Calculated properties

[r2SCAN] amorphous InGaZnO4 of low density (5.24 g/cm³), In atom (neighbours O at 2.05, 2.06, 2.12, 2.16 and 2.20 Å; nearest metal Zn at 3.10 Å; 5.12 Å from the defect) at an O vacancy (charge +1; the missing O was bonded to 1 Ga and 2 Zn; nearest metals Ga at 1.5 Å, Zn at 1.8 Å, Zn at 2.1 Å, Zn at 3.4 Å and Ga at 3.6 Å) (remark: a learned potential made the glass; this form is never the stable one in HSE06): net s spin on the atom (in its PAW sphere) = 0.003 electrons, net p spin on the atom (in its PAW sphere) = 0.002 electrons, net d spin on the atom (in its PAW sphere) = 0.001 electrons
[LAK on r2SCAN geometries] amorphous Ga-Zn oxide (Ga:Zn = 1:2), Ga atom (neighbours O at 1.84, 1.84, 1.87 and 1.88 Å; nearest metal Ga at 3.02 Å; 2.66 Å from the defect) at interstitial H (charge 0; as H on metal; nearest metals Zn at 1.8 Å, Zn at 2.3 Å, Zn at 2.4 Å, Ga at 2.7 Å and Ga at 2.8 Å) (remark: a learned potential made the glass; the structure isn't a minimum in HSE06; this form is never the stable one in HSE06): net s spin on the atom (in its PAW sphere) = -0.003 electrons, net p spin on the atom (in its PAW sphere) = -0.005 electrons, net d spin on the atom (in its PAW sphere) = 0.000 electrons